{"compound": "Si(111), with one F on each top Si atom", "method": "HSE06//r²SCAN+rVV10", "remark": "an idealized termination; a thin slab's edges, which may be those of its other face", "vacuum-aligned VBM energy [eV]": -7.06, "energy of the bottom of the conduction band, with the vacuum level as zero [eV]": -5.48}
{"compound": "free-standing monolayer 1T-HfS2", "method": "HSE06", "remark": "such values missed their lab check", "energy of the top of the valence band, referenced to the vacuum level [eV]": -7.06}
{"compound": "a free monolayer of MoS2", "method": "HSE06//r²SCAN+rVV10", "remark": "a thin slab's edges, which may be those of its other face", "vacuum-aligned VBM energy [eV]": -6.38, "energy of the bottom of the conduction band, with the vacuum level as zero [eV]": -4.23}
{"compound": "α-quartz SiO2(0001) with 9.7 F per nm²", "method": "HSE06//r²SCAN+rVV10", "remark": "this level lies at the slab's back; a thin slab's edges, which may be those of its other face", "vacuum-aligned VBM energy [eV]": -10.29}
{"compound": "Ge(100)-(2×1), with one SH and one H on each dimer, and every SH on the same side of the row", "method": "HSE06//r²SCAN+rVV10", "remark": "a thin slab's edges, which may be those of its other face", "vacuum-aligned VBM energy [eV]": -5.58, "energy of the bottom of the conduction band, with the vacuum level as zero [eV]": -3.90}
{"compound": "free-standing monolayer h-BN", "method": "r²SCAN+rVV10", "remark": "such values missed their lab check", "energy of the top of the valence band, referenced to the vacuum level [eV]": -6.04}
{"compound": "free-standing monolayer 1T-ZrS2", "method": "HSE06", "remark": "such values missed their lab check", "energy of the top of the valence band, referenced to the vacuum level [eV]": -7.11}
{"compound": "free-standing monolayer SnO", "method": "dielectric-dependent range-separated hybrid r²SCAN", "remark": "such values missed their lab check", "energy of the top of the valence band, referenced to the vacuum level [eV]": -7.05}
{"compound": "β-Si3N4(0001) with 6.0 Si-H and 6.0 NH per nm²", "method": "r²SCAN+rVV10", "remark": "a thin slab's edges, which may be those of its other face", "vacuum-aligned VBM energy [eV]": -5.17}
{"compound": "free-standing monolayer 1T-ZrSe2", "method": "r²SCAN+rVV10 + spin-orbit coupling", "remark": "such values missed their lab check", "energy of the top of the valence band, referenced to the vacuum level [eV]": -5.83}
{"compound": "monolayer 1T-PtSe2", "method": "HSE06+D3(BJ)//r²SCAN+rVV10", "remark": "a thin slab's edges, which may be those of its other face", "valence band maximum relative to the vacuum level [eV]": -6.08, "conduction band minimum relative to the vacuum level [eV]": -4.12}
{"compound": "free-standing monolayer 2H-WSe2", "method": "r²SCAN+rVV10 + spin-orbit coupling", "remark": "such values missed their lab check", "energy of the top of the valence band, referenced to the vacuum level [eV]": -5.09}
{"compound": "fluorinated hexagonal La2O3(0001), with 15.0 F per nm²", "method": "r²SCAN+rVV10", "remark": "one of several forms of this termination; the surface is metastable, as it has a lower form; a thin slab's edges, which may be those of its other face", "vacuum-aligned VBM energy [eV]": -6.81, "energy of the bottom of the conduction band, with the vacuum level as zero [eV]": -2.62}
{"compound": "bare AlN(10-10)", "method": "r²SCAN+rVV10", "remark": "a thin slab's edges, which may be those of its other face", "vacuum-aligned VBM energy [eV]": -5.82, "energy of the bottom of the conduction band, with the vacuum level as zero [eV]": -2.67}
{"compound": "bare InP(110)", "method": "HSE06//r²SCAN+rVV10", "remark": "a thin slab's edges, which may be those of its other face", "vacuum-aligned VBM energy [eV]": -5.60, "energy of the bottom of the conduction band, with the vacuum level as zero [eV]": -3.91}
{"compound": "free-standing monolayer 1T-SnSe2", "method": "r²SCAN+rVV10 + spin-orbit coupling", "remark": "such values missed their lab check", "energy of the top of the valence band, referenced to the vacuum level [eV]": -6.29}
{"compound": "hydroxylated β-Ga2O3(010), with 5.8 terminal OH and 5.8 bridging OH per nm²", "method": "r²SCAN+rVV10", "remark": "a thin slab's edges, which may be those of its other face", "vacuum-aligned VBM energy [eV]": -6.93, "energy of the bottom of the conduction band, with the vacuum level as zero [eV]": -3.46}
{"compound": "GaN(0001), with H on three in four of the top Ga atoms", "method": "r²SCAN+rVV10", "remark": "the slab has an unscreened polarization field; a thin slab's edges, which may be those of its other face", "vacuum-aligned VBM energy [eV]": -7.09, "energy of the bottom of the conduction band, with the vacuum level as zero [eV]": -4.49}
{"compound": "free-standing monolayer 1T-HfSe2", "method": "r²SCAN+rVV10 + spin-orbit coupling", "remark": "such values missed their lab check", "energy of the top of the valence band, referenced to the vacuum level [eV]": -5.71}
{"compound": "fluorinated wurtzite ZnO(10-10), with 11.9 F per nm²", "method": "r²SCAN+rVV10", "remark": "the surface is metastable, as it has a lower form; a thin slab's edges, which may be those of its other face", "vacuum-aligned VBM energy [eV]": -7.93, "energy of the bottom of the conduction band, with the vacuum level as zero [eV]": -6.15}
{"compound": "hydroxylated tetragonal SrTiO3(001), SrO-ended, with 3.3 OH that bridge two Sr and 3.3 lattice OH per nm²", "method": "r²SCAN+rVV10", "remark": "the real surface's reconstruction is left out; the surface is metastable, as it has a lower form; a thin slab's edges, which may be those of its other face", "vacuum-aligned VBM energy [eV]": -4.85, "energy of the bottom of the conduction band, with the vacuum level as zero [eV]": -2.36}